DFT results

| crystal | symmetry | case | functional | 1D u$_{rms}$(Te) at 298 K (r2SCAN+rVV10) [Å] |
|---|---|---|---|---|
| orthorhombic ScZr$_5$CuTe$_2$ | Amm2 | element: Te | r2SCAN+rVV10, harmonic | 0.069 |
| monoclinic TmScRh$_2$Te$_2$ | P2$_1$/m | - | r2SCAN+rVV10, harmonic | 0.092 |
| TmAgTe2 | P3m1 | element: Te | r2SCAN+rVV10, harmonic | 0.124 |
| RuTeSe | P213 | element: Te | r2SCAN+rVV10, harmonic | 0.057 |